Relaxed structures from a DFT study of Mg on Si's site next to P on C's site in SiC (P63mc)

They can include metastable forms and reference structures, such as a clean host or a free molecule. Learned potentials proposed many of the starting structures, and made any amorphous part.

A periodic cell (C79MgPSi79, charge -1), relaxed in HSE06:
160
Lattice="-6.1558 10.6622 0 7.6948 -2.6655 -10.0772 -12.3116 -5.3311 0" pbc="T T T"
P -10.772 2.665 -8.281
C -6.181 -5.29 -8.191
C -3.048 -5.283 -8.189
C -7.695 -2.665 -8.189
C -4.62 -2.664 -8.191
C 1.513 -2.663 -8.189
C 4.56 -2.667 -8.196
C -1.534 -2.641 -8.187
C -9.209 -0.04 -8.191
C -6.152 0 -8.189
C -3.078 -0.005 -8.187
C 0.003 0.007 -8.191
C 3.076 -0.001 -8.189
C -1.543 2.642 -8.188
C -7.637 2.668 -8.187
C -4.592 2.664 -8.188
C 1.541 2.668 -8.188
C -6.156 5.332 -8.187
C -3.085 5.327 -8.193
C -0.029 5.283 -8.195
Si -0.012 -3.552 -7.558
Si -6.171 -3.535 -7.558
Si -3.064 -3.523 -7.563
Si -7.684 -0.91 -7.558
Si -4.618 -0.891 -7.563
Si -1.531 -0.876 -7.553
Si 1.534 -0.885 -7.558
Si 4.616 -0.89 -7.558
Si -6.118 1.779 -7.558
Si -3.072 1.767 -7.555
Si 0.006 1.776 -7.556
Si 3.079 1.778 -7.562
Si -7.691 4.446 -7.551
Si -4.618 4.441 -7.559
Si -1.556 4.411 -7.566
Si 1.539 4.444 -7.558
Si -3.114 7.108 -7.566
Si -4.615 -6.021 -7.492
Si -9.059 1.681 -7.491
Si -0.176 7.007 -7.496
C -7.687 -6.225 -5.665
C -9.232 -3.553 -5.668
C -6.16 -3.55 -5.66
C -3.082 -3.548 -5.669
C -10.772 -0.878 -5.665
C -7.693 -0.893 -5.659
C -4.622 -0.892 -5.672
C -1.535 -0.882 -5.659
C 1.537 -0.886 -5.663
C -6.145 1.776 -5.659
C -3.077 1.773 -5.664
C 0.003 1.776 -5.661
C -7.695 4.443 -5.653
C -4.618 4.441 -5.662
C -1.545 4.44 -5.673
C -6.161 7.108 -5.666
C -3.083 7.105 -5.673
C -12.343 1.759 -5.627
C -9.2 1.762 -5.622
C -10.771 4.478 -5.624
Si -10.773 2.665 -5.063
Si -6.164 -5.321 -5.018
Si -7.698 -2.667 -5.032
Si -4.62 -2.665 -5.038
Si -1.546 -2.664 -5.046
Si -9.228 -0.011 -5.018
Si -6.155 -0.002 -5.037
Si -3.085 -0.006 -5.048
Si 0.002 0.003 -5.008
Si 3.085 -0.004 -5.049
Si -7.675 2.669 -5.016
Si -4.609 2.665 -5.032
Si -1.538 2.669 -5.047
Si 1.54 2.675 -5.049
Si -9.225 5.345 -5.019
Si -6.154 5.334 -5.034
Si -3.079 5.33 -5.041
Si -0.009 5.317 -5.022
Si -4.615 7.995 -5.049
Si -1.556 7.997 -5.022
C -9.212 -5.339 -3.178
C -4.622 -2.668 -3.15
C -10.769 -2.642 -3.178
C -6.163 -0.001 -3.151
C -3.102 -0.011 -3.179
C -10.773 2.664 -3.164
C -1.54 2.685 -3.178
C -3.076 5.332 -3.155
C -7.714 7.983 -3.177
C -4.6 7.987 -3.179
C -7.699 -2.667 -3.143
C -12.314 -0.004 -3.142
C -9.233 0.001 -3.14
C 0.001 0.002 -3.107
C -13.854 2.667 -3.141
C -7.686 2.671 -3.137
C -4.614 2.666 -3.145
C -12.31 5.333 -3.139
C -9.23 5.33 -3.141
C -6.152 5.334 -3.146
Si -10.709 -4.406 -2.534
Si -7.691 -4.445 -2.506
Si -12.311 -1.784 -2.521
Si -9.235 -1.772 -2.505
Si -6.159 -1.778 -2.515
Si -3.079 -1.777 -2.526
Si -13.853 0.888 -2.515
Si -10.776 0.888 -2.519
Si -7.696 0.892 -2.513
Si -4.624 0.885 -2.513
Si -1.601 0.921 -2.535
Si -15.395 3.559 -2.521
Si -12.311 3.553 -2.519
Si -9.236 3.551 -2.519
Si -6.149 3.56 -2.509
Si -3.074 3.559 -2.513
Si -10.769 6.219 -2.514
Si -7.695 6.218 -2.507
Si -4.609 6.222 -2.513
Si -6.157 8.817 -2.534
C -10.545 -4.312 -0.724
C -1.761 1.01 -0.726
C -6.16 8.634 -0.725
C -12.311 -1.782 -0.628
C -6.157 -1.776 -0.622
C -9.212 -1.73 -0.615
C -13.849 0.891 -0.622
C -10.78 0.888 -0.625
C -7.704 0.905 -0.624
C -4.669 0.884 -0.621
C -9.244 3.538 -0.626
C -15.39 3.559 -0.627
C -12.307 3.552 -0.623
C -6.155 3.558 -0.619
C -3.089 3.585 -0.621
C -13.799 6.216 -0.616
C -10.757 6.217 -0.623
C -7.718 6.178 -0.618
C -4.593 6.197 -0.621
C -9.236 8.883 -0.632
Mg 0.004 0.003 -0.523
Si -10.743 -2.657 -0.023
Si -7.694 -2.665 -0.004
Si -12.315 -0.008 -0.007
Si -9.231 0.023 -0.001
Si -6.18 0.003 -0.002
Si -3.101 0.017 -0.029
Si -13.855 2.67 -0.006
Si -10.778 2.657 0
Si -7.693 2.673 -0.003
Si -4.616 2.665 -0.007
Si -1.563 2.664 -0.026
Si -12.287 5.331 -0.002
Si -9.236 5.309 -0.002
Si -6.151 5.336 -0.005
Si -3.078 5.332 -0.002
Si -15.366 5.353 -0.022
Si -10.768 7.998 -0.008
Si -7.689 7.97 -0.028
Si -4.628 7.978 -0.025

A periodic cell (C79MgPSi79, net moment 1 μB), relaxed in HSE06:
160
Lattice="-6.1558 10.6622 0 7.6948 -2.6655 -10.0772 -12.3116 -5.3311 0" pbc="T T T"
Si -4.665 2.628 -10.067
Si -1.492 2.642 -10.061
P -3.076 5.287 -8.316
C -6.152 -5.31 -8.188
C -3.104 -5.328 -8.189
C -7.693 -2.672 -8.188
C -4.614 -2.659 -8.191
C -1.541 -2.667 -8.19
C 1.515 -2.631 -8.199
C 4.648 -2.624 -8.196
C -9.207 -0.002 -8.19
C -6.158 -0.023 -8.189
C -3.075 0.001 -8.187
C 0.002 -0.002 -8.191
C 3.077 -0.001 -8.194
C -4.651 2.612 -8.183
C -1.505 2.619 -8.178
C -10.772 2.666 -8.189
C -7.702 2.662 -8.192
C 1.547 2.664 -8.189
C -6.215 5.329 -8.196
C 0.062 5.332 -8.189
Si -4.629 -6.219 -7.561
Si -3.083 -3.551 -7.559
Si -0.003 -3.556 -7.56
Si -6.147 -3.544 -7.555
Si -7.689 -0.901 -7.556
Si -4.612 -0.893 -7.555
Si -1.536 -0.891 -7.561
Si 1.528 -0.874 -7.561
Si 4.631 -0.861 -7.565
Si -6.183 1.74 -7.557
Si -9.236 1.774 -7.56
Si -3.077 1.771 -7.551
Si 3.081 1.772 -7.564
Si -7.735 4.443 -7.565
Si 1.582 4.443 -7.558
Si 0.008 7.11 -7.553
Si 0.025 1.748 -7.549
Si -4.801 4.339 -7.491
Si -1.353 4.344 -7.486
Si -3.075 7.292 -7.521
C -7.697 -6.217 -5.67
C -9.238 -3.56 -5.674
C -3.08 -3.551 -5.661
C -6.151 -3.548 -5.657
C -10.761 -0.891 -5.661
C -7.693 -0.893 -5.666
C -4.614 -0.888 -5.658
C -1.536 -0.888 -5.669
C 1.537 -0.889 -5.664
C -12.31 1.775 -5.658
C -9.235 1.775 -5.664
C -6.163 1.774 -5.67
C -3.077 1.788 -5.665
C 0.006 1.77 -5.657
C -10.777 4.442 -5.666
C -7.701 4.44 -5.671
C -6.148 7.102 -5.669
C -4.647 4.424 -5.629
C -1.504 4.427 -5.625
C -3.075 7.129 -5.649
Si -6.162 -5.331 -5.054
Si -7.704 -2.671 -5.051
Si -1.529 -2.669 -5.053
Si -9.233 5.33 -5.056
Si -3.076 5.327 -5.063
Si -10.769 -2.668 -5.037
Si -4.615 -2.661 -5.016
Si -12.289 0.003 -5.018
Si -9.226 -0.001 -5.035
Si -6.157 0.003 -5.048
Si -3.074 0.009 -5.05
Si 0 -0.004 -5.032
Si 3.075 0 -5.041
Si -13.841 2.673 -5.031
Si -10.771 2.666 -5.039
Si -7.698 2.665 -5.042
Si -4.625 2.65 -5.022
Si -1.53 2.653 -5.018
Si -6.172 5.332 -5.023
Si -4.622 8.002 -5.029
C -9.237 -5.333 -3.152
C -10.78 -2.666 -3.152
C -7.723 -2.676 -3.18
C -6.158 0.023 -3.18
C -3.071 0.026 -3.18
C -7.694 2.67 -3.156
C -12.329 5.32 -3.171
C -9.218 5.324 -3.172
C -3.077 5.329 -3.167
C -7.667 7.988 -3.181
C -4.616 -2.652 -3.095
C -12.303 0.006 -3.14
C -9.231 0.001 -3.147
C -0.001 -0.002 -3.146
C -13.847 2.664 -3.149
C -10.769 2.669 -3.149
C -4.618 2.662 -3.143
C -1.537 2.667 -3.142
C -6.158 5.333 -3.142
C -4.61 7.996 -3.148
Si -10.774 6.171 -2.586
Si -10.775 -4.442 -2.518
Si -7.702 -4.439 -2.528
Si -12.313 -1.773 -2.515
Si -9.246 -1.778 -2.514
Si -6.237 -1.733 -2.54
Si -2.995 -1.73 -2.538
Si -13.851 0.885 -2.523
Si -10.766 0.893 -2.512
Si -7.695 0.897 -2.517
Si -4.615 0.883 -2.523
Si -1.535 0.896 -2.509
Si -12.313 3.546 -2.52
Si -15.385 3.554 -2.519
Si -9.228 3.553 -2.523
Si -6.156 3.554 -2.517
Si -3.079 3.554 -2.521
Si -7.691 6.227 -2.523
Si -4.612 6.219 -2.522
Si -6.144 8.884 -2.511
C -6.387 -1.655 -0.729
C -2.842 -1.65 -0.727
C -10.774 5.915 -0.716
C -10.773 -4.438 -0.624
C -12.322 -1.759 -0.625
C -9.289 -1.778 -0.623
C -13.856 0.88 -0.629
C -10.773 0.897 -0.621
C -7.713 0.926 -0.626
C -4.615 0.883 -0.631
C -1.515 0.935 -0.619
C -12.323 3.525 -0.626
C -9.224 3.545 -0.628
C -15.371 3.555 -0.626
C -6.153 3.559 -0.624
C -3.084 3.556 -0.627
C -13.857 6.225 -0.631
C -7.686 6.229 -0.626
C -4.608 6.22 -0.626
Mg -10.769 8.038 -0.574
C -6.097 8.883 -0.62
Si -10.8 -2.66 -0.002
Si -13.847 -2.642 -0.002
Si -7.729 -2.641 -0.025
Si -12.31 0.008 -0.003
Si -9.236 0.002 -0.006
Si -6.182 0.007 -0.028
Si -3.044 0.012 -0.026
Si 0.003 0.002 -0.006
Si -13.856 2.647 -0.001
Si -16.899 2.666 -0.002
Si -10.769 2.666 0
Si -7.689 2.672 -0.001
Si -4.617 2.658 -0.009
Si -15.394 5.333 -0.006
Si -6.146 5.335 -0.004
Si -3.079 5.325 -0.002
Si -7.657 8.025 -0.019

A periodic cell (C79MgPSi79, charge +1, net moment 2 μB), relaxed in HSE06:
160
Lattice="-6.1558 10.6622 0 7.6948 -2.6655 -10.0772 -12.3116 -5.3311 0" pbc="T T T"
Si -6.163 -5.272 -10.063
Si -7.683 -2.659 -10.074
Si 1.512 -2.666 -10.075
Si 4.548 -2.683 -10.059
Si -9.184 -0.034 -10.063
Si 3.071 0.003 -10.075
Si -1.546 2.643 -10.075
Si 1.542 2.661 -10.074
Si -0.048 5.28 -10.058
P -10.813 2.641 -8.355
C -6.183 -5.287 -8.183
C -3.048 -5.287 -8.195
C -7.695 -2.666 -8.189
C -4.618 -2.663 -8.19
C 1.512 -2.663 -8.186
C 4.548 -2.671 -8.179
C -1.535 -2.643 -8.186
C -9.207 -0.045 -8.183
C -6.15 -0.001 -8.188
C -3.076 -0.006 -8.186
C 0.002 0.006 -8.188
C 3.074 -0.001 -8.186
C -1.543 2.64 -8.186
C -7.64 2.67 -8.194
C -4.594 2.663 -8.188
C 1.54 2.665 -8.186
C -6.156 5.332 -8.189
C -3.088 5.325 -8.187
C -0.038 5.275 -8.179
Si -0.015 -3.554 -7.559
Si -3.064 -3.522 -7.562
Si -4.614 -0.89 -7.561
Si -1.532 -0.877 -7.553
Si 1.53 -0.886 -7.555
Si -6.118 1.777 -7.558
Si -3.076 1.764 -7.555
Si 0.003 1.772 -7.553
Si 3.079 1.777 -7.557
Si -7.688 4.447 -7.553
Si -4.623 4.437 -7.557
Si -1.57 4.4 -7.552
Si -3.13 7.101 -7.552
Si -4.612 -6.025 -7.516
Si -6.167 -3.524 -7.548
Si -7.673 -0.913 -7.548
Si 4.606 -0.887 -7.55
Si -9.061 1.685 -7.515
Si 1.538 4.434 -7.549
Si -0.194 6.996 -7.483
C -7.688 -6.226 -5.665
C -9.231 -3.553 -5.666
C -6.159 -3.55 -5.657
C -3.082 -3.551 -5.668
C -10.774 -0.879 -5.665
C -7.692 -0.892 -5.658
C -4.621 -0.892 -5.668
C -1.534 -0.883 -5.651
C 1.537 -0.886 -5.654
C -6.149 1.776 -5.662
C -3.078 1.773 -5.662
C 0.003 1.776 -5.653
C -7.695 4.443 -5.66
C -4.62 4.44 -5.662
C -1.547 4.438 -5.664
C -10.772 4.462 -5.651
C -6.161 7.107 -5.664
C -3.086 7.103 -5.664
C -12.342 1.759 -5.628
C -9.214 1.769 -5.649
Si -9.223 -5.333 -5.051
Si -1.547 -2.668 -5.054
Si -3.088 -0.005 -5.054
Si -10.775 2.663 -5.061
Si -1.542 2.667 -5.051
Si -4.618 7.992 -5.053
Si -6.162 -5.324 -5.027
Si -10.768 -2.655 -5.05
Si -7.696 -2.666 -5.03
Si -4.619 -2.665 -5.037
Si -9.229 -0.008 -5.027
Si -6.155 -0.001 -5.037
Si 0.003 0.003 -5.021
Si -7.68 2.67 -5.027
Si -4.615 2.664 -5.037
Si -9.225 5.339 -5.03
Si -6.156 5.331 -5.039
Si -3.084 5.327 -5.039
Si -0.008 5.314 -5.02
Si -1.557 7.998 -5.02
C -9.203 -5.339 -3.179
C -10.765 -2.635 -3.179
C -6.162 0 -3.151
C -3.103 -0.01 -3.168
C -10.773 2.664 -3.168
C -1.541 2.686 -3.168
C -3.075 5.332 -3.153
C -7.714 7.981 -3.168
C -4.6 7.985 -3.169
C -7.695 -2.665 -3.144
C -4.619 -2.667 -3.148
C -12.313 -0.003 -3.141
C -9.231 0.007 -3.148
C 0.01 0.006 -3.077
C -13.853 2.666 -3.141
C -7.69 2.67 -3.146
C -4.616 2.666 -3.147
C -12.303 5.331 -3.147
C -9.232 5.327 -3.149
C -6.153 5.332 -3.149
Si -1.601 0.922 -2.586
Si -6.157 8.816 -2.586
Si -10.671 -4.384 -2.538
Si -7.679 -4.442 -2.511
Si -12.304 -1.777 -2.521
Si -9.225 -1.763 -2.51
Si -6.158 -1.776 -2.516
Si -3.086 -1.782 -2.525
Si -13.85 0.889 -2.516
Si -10.772 0.891 -2.521
Si -7.695 0.894 -2.518
Si -4.634 0.89 -2.521
Si -9.235 3.55 -2.524
Si -15.384 3.561 -2.521
Si -12.307 3.554 -2.521
Si -6.154 3.557 -2.515
Si -3.083 3.562 -2.522
Si -10.767 6.217 -2.517
Si -7.698 6.205 -2.52
Si -4.611 6.212 -2.523
C -10.54 -4.309 -0.725
C -1.814 1.038 -0.711
C -6.162 8.573 -0.71
C -12.303 -1.778 -0.626
C -6.152 -1.773 -0.622
C -9.206 -1.726 -0.62
Mg 0.028 0.017 -0.637
C -13.846 0.892 -0.623
C -10.773 0.892 -0.627
C -7.696 0.907 -0.626
C -4.656 0.892 -0.625
C -9.238 3.543 -0.629
C -15.383 3.563 -0.626
C -12.303 3.554 -0.626
C -6.155 3.558 -0.622
C -3.093 3.575 -0.628
C -13.793 6.219 -0.621
C -10.754 6.218 -0.624
C -7.706 6.184 -0.625
C -4.604 6.199 -0.628
C -9.237 8.883 -0.625
Si -7.691 -2.663 -0.004
Si -10.729 -2.646 -0.021
Si -12.306 0.004 -0.003
Si -9.226 0.026 0
Si -13.841 2.67 -0.002
Si -10.773 2.661 0
Si -7.693 2.672 -0.001
Si -12.285 5.33 0
Si -15.35 5.359 -0.02
Si -10.783 7.989 0.001

A periodic cell (C79MgPSi79, charge +2, net moment 3 μB), relaxed in HSE06:
160
Lattice="-6.1558 10.6622 0 7.6948 -2.6655 -10.0772 -12.3116 -5.3311 0" pbc="T T T"
Si -4.608 -7.991 -10.076
Si -6.153 -5.303 -10.075
Si -3.105 -5.332 -10.075
Si -0.073 -5.348 -10.063
Si 1.521 -2.603 -10.06
Si 4.642 -2.595 -10.06
Si 0.009 0.005 -10.074
Si -4.667 2.611 -10.063
Si -1.492 2.62 -10.06
Si 0.074 5.317 -10.059
P -3.078 5.33 -8.392
C -6.15 -5.308 -8.187
C -3.102 -5.328 -8.187
C -7.692 -2.67 -8.187
C -4.614 -2.66 -8.189
C -1.543 -2.666 -8.187
C 1.511 -2.619 -8.183
C 4.649 -2.612 -8.183
C -9.21 -0.002 -8.19
C -6.158 -0.023 -8.188
C -3.077 -0.001 -8.187
C -0.001 0 -8.19
C 3.077 0.005 -8.19
C -4.648 2.612 -8.186
C -1.51 2.62 -8.183
C -10.772 2.667 -8.19
C -7.702 2.661 -8.19
C 1.546 2.665 -8.189
C -6.219 5.33 -8.186
C 0.064 5.333 -8.182
Si -4.628 -6.217 -7.558
Si -3.087 -3.551 -7.557
Si -6.147 -3.54 -7.554
Si -0.012 -3.549 -7.552
Si -7.689 -0.9 -7.556
Si -4.614 -0.894 -7.556
Si -1.538 -0.888 -7.56
Si 4.632 -0.844 -7.553
Si -6.185 1.738 -7.556
Si -9.236 1.773 -7.557
Si -3.078 1.766 -7.552
Si 3.083 1.778 -7.56
Si -7.743 4.436 -7.555
Si 1.527 -0.855 -7.547
Si 0.025 1.751 -7.548
Si -4.8 4.337 -7.514
Si -1.356 4.342 -7.511
Si 1.589 4.438 -7.548
Si 0.015 7.117 -7.546
Si -3.075 7.316 -7.512
C -7.699 -6.214 -5.665
C -9.238 -3.557 -5.668
C -3.08 -3.552 -5.653
C -10.764 -0.89 -5.659
C -7.694 -0.891 -5.664
C -4.614 -0.89 -5.652
C -1.536 -0.887 -5.666
C 1.537 -0.884 -5.658
C -12.311 1.778 -5.659
C -9.235 1.775 -5.664
C -6.161 1.775 -5.668
C -3.077 1.785 -5.666
C 0.004 1.774 -5.659
C -10.777 4.442 -5.665
C -7.699 4.439 -5.668
C -4.635 4.432 -5.654
C -1.519 4.435 -5.652
C -6.15 7.104 -5.666
C -3.076 7.128 -5.654
C -6.151 -3.549 -5.65
Si -6.162 -5.334 -5.055
Si -7.706 -2.669 -5.057
Si -1.53 -2.666 -5.058
Si -6.16 0.005 -5.056
Si -3.073 0.009 -5.058
Si -9.233 5.324 -5.057
Si -3.077 5.331 -5.063
Si -10.771 -2.667 -5.037
Si -4.615 -2.664 -5.032
Si -12.294 0.005 -5.027
Si -9.23 0 -5.037
Si 0 0.001 -5.034
Si 3.075 0.003 -5.036
Si -13.84 2.675 -5.03
Si -10.77 2.665 -5.039
Si -7.699 2.662 -5.042
Si -4.622 2.653 -5.032
Si -1.533 2.656 -5.03
Si -6.169 5.333 -5.031
Si -4.623 8.006 -5.029
C -10.78 -2.667 -3.152
C -7.722 -2.675 -3.171
C -6.159 0.024 -3.171
C -3.071 0.029 -3.172
C -13.852 2.661 -3.151
C -10.771 2.665 -3.15
C -7.692 2.667 -3.156
C -1.538 2.672 -3.15
C -12.332 5.314 -3.17
C -9.214 5.316 -3.172
C -3.079 5.329 -3.171
C -7.667 7.989 -3.173
C -9.237 -5.333 -3.149
C -4.615 -2.664 -3.065
C -12.308 0.003 -3.147
C -9.234 0.001 -3.148
C 0.001 0.001 -3.147
C -4.618 2.666 -3.149
C -6.155 5.331 -3.149
C -4.61 7.996 -3.15
Si -6.235 -1.734 -2.59
Si -2.996 -1.73 -2.591
Si -10.774 6.131 -2.589
Si -10.773 -4.44 -2.518
Si -7.704 -4.448 -2.527
Si -12.313 -1.772 -2.52
Si -9.254 -1.774 -2.523
Si -13.853 0.883 -2.525
Si -10.773 0.889 -2.517
Si -7.705 0.899 -2.525
Si -4.616 0.895 -2.526
Si -1.526 0.905 -2.52
Si -12.316 3.536 -2.522
Si -9.229 3.541 -2.526
Si -15.385 3.552 -2.52
Si -6.157 3.554 -2.521
Si -3.078 3.558 -2.525
Si -7.687 6.217 -2.526
Si -4.611 6.218 -2.524
Si -6.136 8.889 -2.521
C -6.429 -1.623 -0.71
C -2.799 -1.616 -0.711
C -10.775 5.908 -0.71
Mg -10.768 8.001 -0.702
C -10.771 -4.44 -0.624
C -12.317 -1.766 -0.628
C -9.274 -1.773 -0.629
C -13.857 0.877 -0.631
C -10.776 0.889 -0.624
C -7.714 0.91 -0.63
C -4.616 0.889 -0.627
C -1.515 0.923 -0.627
C -12.326 3.517 -0.629
C -9.224 3.529 -0.631
C -15.379 3.552 -0.627
C -6.154 3.556 -0.626
C -3.081 3.556 -0.63
C -13.853 6.218 -0.628
C -7.691 6.221 -0.627
C -4.611 6.218 -0.628
C -6.114 8.89 -0.628
Si -12.314 0.004 -0.002
Si -9.245 0.003 0.001
Si -13.861 2.641 0.001
Si -16.902 2.658 0.001
Si -10.773 2.657 0.001
Si -4.615 2.678 -0.001
Si -15.4 5.323 -0.001
Si -6.142 5.328 0
Si -3.078 5.327 0

A periodic cell (C79MgPSi79, charge +1, net moment 2 μB), relaxed in HSE06:
160
Lattice="-6.1558 10.6622 0 7.6948 -2.6655 -10.0772 -12.3116 -5.3311 0" pbc="T T T"
Si 4.63 -2.6 -10.065
Si -4.669 2.623 -10.071
Si -1.496 2.63 -10.058
Si 0.07 5.318 -10.057
P -3.037 5.309 -8.356
C -6.152 -5.309 -8.189
C -3.102 -5.327 -8.19
C -7.693 -2.67 -8.189
C -4.615 -2.659 -8.192
C -1.542 -2.666 -8.191
C 1.514 -2.629 -8.2
C 4.648 -2.615 -8.184
C -9.207 -0.001 -8.192
C -6.158 -0.02 -8.191
C -3.077 0.001 -8.189
C 0.001 -0.002 -8.192
C 3.076 0.002 -8.194
C -4.646 2.615 -8.19
C -1.505 2.618 -8.178
C -10.772 2.667 -8.19
C -7.701 2.663 -8.195
C 1.547 2.664 -8.189
C -6.209 5.333 -8.203
C 0.069 5.33 -8.176
Si -4.626 -6.216 -7.56
Si -3.084 -3.55 -7.561
Si -0.006 -3.553 -7.562
Si -6.147 -3.541 -7.556
Si -7.687 -0.899 -7.557
Si -4.614 -0.892 -7.558
Si -1.537 -0.89 -7.563
Si 1.527 -0.87 -7.56
Si 4.631 -0.848 -7.556
Si -6.182 1.744 -7.561
Si -9.233 1.775 -7.56
Si -3.077 1.769 -7.553
Si 3.082 1.774 -7.563
Si -7.732 4.443 -7.568
Si 0.026 1.747 -7.548
Si -4.79 4.346 -7.522
Si -1.346 4.338 -7.481
Si 1.592 4.438 -7.548
Si 0.014 7.115 -7.546
Si -3.078 7.303 -7.518
C -7.699 -6.214 -5.667
C -9.239 -3.559 -5.674
C -3.082 -3.55 -5.659
C -6.152 -3.548 -5.655
C -10.76 -0.891 -5.657
C -7.693 -0.89 -5.668
C -4.615 -0.888 -5.657
C -1.537 -0.887 -5.669
C 1.537 -0.888 -5.665
C -12.311 1.776 -5.657
C -9.235 1.776 -5.666
C -6.161 1.778 -5.674
C -3.077 1.786 -5.665
C 0.005 1.771 -5.658
C -10.777 4.442 -5.667
C -7.698 4.441 -5.675
C -4.634 4.432 -5.654
C -6.15 7.104 -5.669
C -3.075 7.128 -5.652
C -1.506 4.428 -5.627
Si -6.162 -5.331 -5.055
Si -7.707 -2.669 -5.054
Si -1.531 -2.668 -5.061
Si -6.159 0.007 -5.053
Si -3.075 0.008 -5.057
Si -9.231 5.328 -5.06
Si -3.074 5.329 -5.064
Si -10.769 -2.668 -5.036
Si -4.617 -2.662 -5.025
Si -12.289 0.003 -5.018
Si -9.226 0.001 -5.035
Si 0.001 -0.003 -5.036
Si 3.074 0.002 -5.04
Si -13.842 2.675 -5.031
Si -10.77 2.667 -5.039
Si -7.698 2.666 -5.045
Si -4.624 2.655 -5.033
Si -1.531 2.652 -5.021
Si -6.168 5.333 -5.035
Si -4.623 8.004 -5.032
C -9.239 -5.333 -3.153
C -10.783 -2.666 -3.152
C -7.726 -2.675 -3.183
C -6.161 0.028 -3.183
C -3.074 0.025 -3.173
C -13.851 2.663 -3.151
C -10.772 2.667 -3.151
C -7.695 2.671 -3.159
C -4.62 2.666 -3.151
C -12.332 5.318 -3.173
C -9.217 5.321 -3.175
C -3.079 5.33 -3.17
C -7.671 7.99 -3.174
C -4.625 -2.658 -3.081
C -12.306 0.005 -3.141
C -9.233 0.002 -3.148
C -0.001 -0.001 -3.148
C -1.54 2.667 -3.144
C -6.156 5.332 -3.15
C -4.612 7.996 -3.15
Si -3.016 -1.74 -2.59
Si -10.776 6.151 -2.59
Si -10.775 -4.44 -2.519
Si -7.705 -4.439 -2.53
Si -12.314 -1.773 -2.517
Si -9.251 -1.776 -2.517
Si -6.256 -1.722 -2.544
Si -13.853 0.885 -2.524
Si -10.769 0.891 -2.514
Si -7.7 0.9 -2.519
Si -4.623 0.891 -2.528
Si -1.532 0.899 -2.518
Si -12.316 3.542 -2.523
Si -9.23 3.548 -2.526
Si -15.387 3.555 -2.521
Si -6.159 3.554 -2.522
Si -3.081 3.556 -2.524
Si -7.691 6.219 -2.527
Si -4.613 6.219 -2.525
Si -6.141 8.887 -2.521
C -6.385 -1.649 -0.73
C -2.798 -1.621 -0.714
C -10.771 5.91 -0.716
C -10.776 -4.438 -0.626
C -12.327 -1.766 -0.627
C -9.29 -1.777 -0.626
C -13.859 0.879 -0.631
C -10.778 0.893 -0.623
C -7.718 0.927 -0.628
C -4.624 0.888 -0.631
C -1.52 0.92 -0.626
C -12.328 3.522 -0.63
C -9.228 3.54 -0.63
C -15.38 3.556 -0.628
C -6.158 3.558 -0.628
C -3.087 3.556 -0.63
C -13.857 6.225 -0.634
C -7.691 6.223 -0.626
C -4.612 6.219 -0.629
Mg -10.794 8.014 -0.638
C -6.116 8.889 -0.627
Si -12.305 -5.326 0
Si -10.801 -2.66 -0.002
Si -13.854 -2.639 0
Si -7.734 -2.641 -0.028
Si -12.315 0.005 -0.004
Si -9.241 0.002 -0.008
Si -6.192 0.013 -0.025
Si -13.861 2.646 -0.002
Si -16.902 2.661 -0.001
Si -10.775 2.662 -0.001
Si -7.693 2.671 -0.001
Si -4.623 2.668 -0.007
Si -15.396 5.333 -0.007
Si -6.144 5.329 -0.002
Si -3.08 5.326 -0.001
